Calculated properties

| formula | space group | case | theory | remark | result |
|---|---|---|---|---|---|
| splitting of surface-bound SiClF3 into adsorbed SiF3 and one chlorine adatom on the silicon-terminated (112) face of tetragonal WSi2 precovered with 9.6 fluorine atoms per square nanometer | - | surface cell area 1.24 nm² | RPBE//rev-vdW-DF2 | not checked against measurements; the surface itself rearranges; the layer rearranges into a higher form than its reference, and a lower one may exist; an adsorbed state may be short-lived; may include a further rebuilding of the surface | energy of reaction with all species adsorbed separately 0.88 eV |
| fully passivated Si(100)-2×1 with one OH on each dimer atom along one side of the row and one H on each along the other | - | those unreacted Si-H bonds that were held in place (3 per cell) around the step O-H* + HfCl4 → O-HfCl3* + HCl, cell area 1.2 nm² | finite-field PBEsol | not checked against measurements; each bond is taken as a local mode | combined infrared band strength of their stretches prior to the step, for polarisation normal to the surface 43 km/mol |
| Al(C2H5)I2 on the θ-CuAl2(101) surface terminated by Al and Cu | - | - | r2SCAN+rVV10//rev-vdW-DF2 | the same calculation in rev-vdW-DF2 missed its lab check; some starts fell apart, so it may be short-lived | chemisorption or physisorption energy (negative if bound) -2.08 eV; ΔE_f [Al(s), CH4(g), HI(g), H2(g) reference] -2.54 eV |
| bare Nb(110) | - | ordered monolayer of the carboxylic acid C13H26O2 (R-COOH → RCOO* + ½ H2, R = dodecyl), 5.21 molecules per nm², 2 per cell | BEEF-vdW on rev-vdW-DF2 geometries | not checked against measurements; a carboxylate has bent over, and binds through its carbon too | ΔE_rxn per molecule (vs uncoated surface + gas, negative if favourable) -2.95 eV |
| added carbon atom in amorphous Ta50N32O18 | - | averaged over cells, tunneling neglected | PBEsol + harmonic transition-state theory on rescaled r2SCAN geometries and vibrations | not checked against measurements; a most stable site has a host atom moved to another place, and a lower one may have been missed; a cell of the glass isn't fully settled; the settled glass's own saddles weren't calculated, which makes the barrier unsure; leaves out a cell with no converged saddle; for H in metallic glasses such barriers are mostly above the measured ones; a learned potential made the glass; may be off by several orders of magnitude | log₁₀(D/m² s⁻¹) at 25 °C -68.1; log₁₀(D/m² s⁻¹) at 100 °C -55.7; log₁₀(D/m² s⁻¹) at 400 °C -33.7 |
| amorphous indium gallium zinc oxide with an atomic ratio of In:Ga:Zn = 1:3:6 | - | O atom (bonded to 1 In and 4 Zn; 3.10 Å from the defect) at interstitial H (charge +1; as a hydroxyl; nearest metals Zn at 2.4 Å, Zn at 2.4 Å, Zn at 2.5 Å, In at 2.8 Å and Ga at 2.8 Å) | r2SCAN meta-GGA | such values missed their lab check; a learned potential made the glass; includes a lasting rearrangement of the glass | ¹⁷O quadrupole coupling C_Q (eQV_zz/h) 1.53 MHz; quadrupole asymmetry parameter η 0.29 |
| alpha-calcium difluoride | - | Pd interstitial defect | DD-RSH-CAM | a lower state may be missing; less sure for a partly filled d or f shell; the host's gap may be too wide; this method missed its lab check | ε(+2/+1) − E_v 6.06 eV; E_c − ε(+2/+1) 7.29 eV; ε(+1/0) − E_v 8.45 eV; donor ionization energy (+1/0) 4.89 eV; ε(0/-2) − E_v 10.93 eV; E_c − ε(0/-2) 2.41 eV |
| amorphous In-Zn oxide (In:Zn = 1:5) | - | Zn atom (with a share of the trapped electrons; neighbours O at 1.86, 1.92 and 1.93 Å; nearest metal Zn at 2.81 Å; 3.41 Å from the defect) at an O vacancy (charge 0; the missing O was bonded to 4 Zn; nearest metals Zn at 1.6 Å, Zn at 1.7 Å, Zn at 1.8 Å, Zn at 2.0 Å and Zn at 3.4 Å) | HSE06 on r2SCAN geometries | such values missed their lab check; a learned potential made the glass | ⁶⁷Zn NMR quadrupolar coupling parameter C_Q 55.3 MHz; quadrupole asymmetry parameter η 0.25 |
| monoclinic HfO2 | P21/c | Y on Hf's site next to Y on Hf's site, charge -1, spin 1/2, about C1 symmetry, nucleus: O with 3 Hf at 2.05 to 2.16 Å, 2.63 Å from the atom with the most spin | r2SCAN on HSE06 geometries | a lower, rearranged state exists; in a test radical the isotropic part was over 25% off the all-electron value | isotropic hyperfine parameter a for ¹⁷O -22.2 MHz; A_dip(¹⁷O) (A∥ = A_iso + 2A_dip) -19.6 MHz |
| Sb on Si's site near the interface of SiO2 on Si0.75Ge0.25(001) strained to Si | - | 1.7 Å into the amorphous SiO2 from interface 1, at a site bonded to 4 O | HISS | one site in one model; includes a wider rearrangement of the stack; the same calculation in HSE06 missed its lab check | +1/0 trap level above the Si0.75Ge0.25 valence band edge 0.23 eV; 0/-1 trap level above the Si0.75Ge0.25 valence band edge 0.97 eV |
| clean Mo(110) surface | - | band of the rock of CH3 bonded to Si (mixed with the rock of CH3 bonded to Mo and Si; the lower in wavenumber of 2 such; one mode per cell) at the reacting site before the step Cl* + SiMe3* → SiMe3Cl (earlier: SiMe3Cl dissociates at its bond to Cl), cell area 1.1 nm² | rev-vdW-DF2 | not checked against measurements | out-of-plane IR intensity per cell 1.2 km/mol |
| reaction Ti(N(CH3)2)3(Cp)* → Ti(N(CH3)2)2(Cp)* + N(CH3)2* on Si-terminated C54-TiSi2(111) precovered with 17.6 Ti per nm² | - | surface cell area 1.82 nm² | harmonic transition-state theory on rev-vdW-DF2 | this method missed its lab check on clean surfaces' barriers; the surface itself rearranges; may be too fast, as any rise to the separated fragments isn't counted | log10 of the reactive sticking probability at 300 °C 0.0 |
| monoclinic tungstic oxide | P21/c | Ba substitutional on W | HSE06 hybrid DFT | the host's gap is unsure | ε(0/-2) − E_v 1.80 eV; E_c − ε(0/-2) 1.37 eV; ε(-2/-4) − E_v 2.29 eV; E_c − ε(-2/-4) 0.87 eV |
| reaction Ru(CH2CHCHCH2)(PhEt)* → Ru(cyclo[C(CH2CH2)CHCHCHCHCH])(CH2CHCHCH2)* + H* on Ru(10-15) precovered with 5.9 NH per nm² | - | 1.69 nm² cell, PhEt: ethylbenzene | rev-vdW-DF2 | this method missed its lab check on clean surfaces' barriers; the layer rearranges into a higher form than its reference, and a lower one may exist; the barrier may be far too high, as the path may not begin at the reactant's lowest pose; the search may have missed a lower arrangement of the layer | reaction barrier measured from the adsorbed reactant 0.99 eV |
| monoclinic indium gallium zinc oxide | P2/m | Hf-vacancy pair (Hf_In–V_Ga), cation-ordered structure, In site coordinated by 6 O, average distance 2.19 Å, total magnetic moment 1 μB for q = -1 and 0 μB for q = -2 | DD-r2SCAN | such values missed their lab check | structural relaxation energy of the q = -1 state from the atomic positions of the q = -2 state 1.19 eV; Huang–Rhys factor S for relaxation in charge state -1 from the geometry of charge state -2 47; effective phonon energy ħΩ in charge state -1, along the -1/-2 configuration coordinate 22 meV; structural relaxation energy of the q = -2 state from the atomic positions of the q = -1 state 1.40 eV; Huang–Rhys factor S for relaxation in charge state -2 from the geometry of charge state -1 43; effective phonon energy ħΩ in charge state -2, along the -1/-2 configuration coordinate 29 meV |
| germanium | - | C interstitial defect, at the measured lattice, charge +1, spin 1/2, about C2v symmetry, nucleus: Ge with 1 C at 1.95 Å and 3 Ge at 2.43 to 2.55 Å, 1.95 Å from the atom with the most spin, mean of 2 alike | DD-PBE0 on HSE06 geometries | - | Voronoi atomic spin population ρ 0.002 electrons |
| hexagonal La2O3 | P-3m1 | Cu on La's site, charge +2, spin 1, about C1 symmetry, nucleus: La with 7 O at 2.29 to 2.70 Å, 2.69 Å from the atom with the most spin | HSE06 hybrid DFT | a lower, rearranged state exists; the isotropic part lacks core polarization | smallest-magnitude principal value of the ¹³⁹La hyperfine tensor -20.5 MHz; intermediate-magnitude principal value of the HFC tensor A(¹³⁹La) -20.5 MHz; ¹³⁹La A-tensor principal component (largest in magnitude) 22.8 MHz |
| θ-aluminium oxide | - | Hf-vacancy pair (Hf_Al–V_Al), charge 0, spin 1, on the Al site with 4 O at a mean 1.77 Å and the Al site with 4 O at a mean 1.77 Å, about Cs symmetry | HSE06 hybrid DFT | the ground state is unsure | total spin population on the Al atoms -0.03 electrons; total spin population on the Hf atoms 0.00 electrons; total spin population on the O atoms 2.03 electrons |
| SrZrO3 (perovskite) with 2 K_Sr and 1 O-site vacancy per 8 f.u. | - | stress-free Pm cell, most stable ordering found, pseudocubic frame with a ≤ b ≤ c, single-domain state at 0 K, strain held fixed | DFT-LDA | not checked against measurements; the cell is polar, so this may be a frozen ferroelectric's response | a-axis relative permittivity between −1 and +1 MV/cm 32.3; induced dipole moment per unit volume along a at 1 MV/cm (stiffer bias polarity) 2.72 μC/cm2; capacitive energy density at an a-axis electric field of 1 MV/cm with the stiffer polarity 1.35 J/cm³; change in a-axis polarization from 0 to 1 MV/cm for the field polarity with the larger response 2.81 μC/cm2; energy storage density at 1 MV/cm along the a axis, in the softer sense 1.42 J/cm³ |
| gas-phase dissociative ionization e⁻ + TaCl2(NMe2) → TaCl2 + NMe2⁺ (rearranged) + 2 e⁻ | - | - | B2GP-PLYP-D3(BJ)//ωB97X-D3(BJ) | not checked against measurements; a ground state's spin is unsure | thermodynamic threshold energy at 0 K 9.91 eV |
| one Cs atom on free-standing monolayer 1H-MoS2 with O in place of both S atoms of one column | - | - | rev-vdW-DF2 on r2SCAN+rVV10 geometries | the same calculation in r2SCAN+rVV10 missed its lab check | −ΔE_ads at the most stable site, relative to the free atom 2.31 eV; relative energy of the permeation transition state (reference: isolated atom) 9.91 eV; ΔE at the most stable site, relative to an adatom on the defect-free sheet -0.47 eV; saddle-point energy for permeation through the sheet, relative to an adatom on the pristine sheet 11.75 eV |
| polar Pca2₁ phase of ZrO2 with 6.25 cat.% Ho and compensating vacancies on 1.56% of O sites | - | fully relaxed, one Zr30Ho2O63 SQS, uniform shift-across (SA) switching path through Pbcm, O passing through the cation planes | HSE06 on r2SCAN+rVV10 geometries | not checked against measurements | polarization switching barrier 164.0 meV per formula unit |
| single fluorine atom on a suspended graphene membrane with one six-membered ring removed and the 6 pore-rim atoms replaced by nitrogen | - | at the penetration transition state | r2SCAN+rVV10 | within the noise | frozen-sheet ν̃_harm of the 2nd highest guest mode 56 cm^-1; harmonic wave number of the guest with the sheet clamped, 3rd highest mode, imaginary as negative -78 cm^-1 |
| amorphous indium gallium zinc oxide with an atomic ratio of In:Ga:Zn = 1:1:2 | - | Zn atom (bonded to 4 O; 2.85 Å from the defect) at an O vacancy holding one H (charge -1; as H on metal; the missing O was bonded to 1 In and 3 Zn; nearest metals Zn at 1.7 Å, In at 1.8 Å, Zn at 2.2 Å, Zn at 2.5 Å and Zn at 3.5 Å) | HSE06 on r2SCAN geometries | such values missed their lab check; a learned potential made the glass; it may ionize in a larger cell; metals trap two of the electrons, and in HSE06 such forms are almost never as stable as charge +1 | ⁶⁷Zn NMR quadrupolar coupling parameter C_Q 26.7 MHz |
| gaseous MnMe(CO)3 | - | name: tricarbonyl(methyl)manganese | CCSD(T)//ωB97X-D3(BJ) | not checked against measurements; a ground state's spin is unsure | ionization energy without geometry relaxation 8.60 eV |
| MgO | Fm-3m | Na on Mg's site next to Ti on Mg's site, in its lowest form at each charge | HSE06 hybrid DFT | the supercell may bias an open shell's anisotropy; not checked against measurements | minimum dE_f/dε over defect orientations for biaxial tensile strain in the (001) plane, q = -1, E_F at the VBM -142 meV/%; maximum dE_f/dε over defect orientations for biaxial tensile strain in the (001) plane, q = -1, E_F at the VBM -104 meV/%; minimum ∂E_form/∂ε over orientations, uniaxial tension along [110] with lateral relaxation, charge state -1, Fermi level at E_v -68 meV/%; formation energy change per unit tensile strain under [110] uniaxial stress, highest value over orientations, q = -1, E_F at the valence band maximum -47 meV/% |
| rutile stannic oxide | P42/mnm | S substitutional on O, charge +1, spin 1/2, about C2v symmetry, nucleus: Sn with 6 O at 2.04 to 2.08 Å, 4.85 Å from the atom with the most spin, mean of 4 alike | DD-PBE0 on HSE06 geometries | this charge is never the stable one; the isotropic part lacks core polarization | a_iso(¹¹⁹Sn) 11.8 MHz; A_dip(¹¹⁹Sn) (A∥ = A_iso + 2A_dip) -1.39 MHz |
| wurtzite Al0.75Sc0.25N co-doped with Zn (8.33% of cation sites) and Hf (8.33% of cation sites) | - | 0 GPa, one Al28Sc12Hf4Zn4N48 quasirandom supercell, spatially uniform +P to −P switching through P6_3/mmc | DFT-LDA | not checked against measurements | polarization switching barrier 43.7 meV per formula unit; energy of the switched state referenced to the as-built state, dopants staying on the same sites 5.0 meV per formula unit; P_s = ΔP/2 along the c axis 106.6 μC/cm2 |
| alpha-quartz silicon dioxide | - | Hf-F pair (Hf_Si–F_i), spin state with total moment 1 μB for defect charge 0 and 0 μB for defect charge -1, metastable form of the defect at charge 0 | HISS | - | ΔQ in the one-dimensional configuration coordinate diagram (0/-1) 3.89 amu^½ Å; largest atomic displacement between the 0 and -1 charge states 0.36 angstrom |
| gaseous BMe3(NCMe) | - | name: (acetonitrile)trimethylboron | binary-encounter-Bethe (BEB) theory on G0W0 levels//ωB97X-D3(BJ) | not checked against measurements | 70 eV total electron ionisation (EI) cross-section 19.4 Å²; 100 eV total electron ionisation (EI) cross-section 18.7 Å²; 200 eV total electron ionisation (EI) cross-section 14.6 Å²; 500 eV total electron ionisation (EI) cross-section 8.48 Å²; 1000 eV total electron ionisation (EI) cross-section 5.11 Å² |
| the gas-phase reaction Cr(CO)5(NMe3) → Cr(CO)4(NMe3) + CO | - | - | ωB97M-V//PBE0-D3(BJ) | this method missed its lab check | Gibbs free energy of reaction at 298 K and 1 bar 88 kJ mol⁻¹; Gibbs free energy of reaction at 500 K and 1 bar 55 kJ mol⁻¹; Gibbs free energy of reaction at 700 K and 1 bar 24 kJ mol⁻¹ |
| one adsorbed gold atom at a step with a triangular microfacet (B type) on the (0001) surface of zirconium | - | - | transition-state theory on PBEsol | the same calculation in r2SCAN+rVV10 missed its lab check on barriers | Γ_hop per path for step descent at 25 °C 1.4 s⁻¹; Γ_hop per path for step descent at 100 °C 380 s⁻¹; Γ_hop per path for step descent at 250 °C 220000 s⁻¹; Γ_hop per path for step descent at 400 °C 7.4e+06 s⁻¹ |